compound & symmetry & case & theory & DOS near E$_{F}$ (about ±0.4 eV) [states/eV per atom] \\
\hline
Mo$_{3}$ReTe$_{8}$ & Pmm2 & neutral vacancy on the Te sublattice (site 4 of 4), 24-atom supercell & rVV10 & 0.414 \\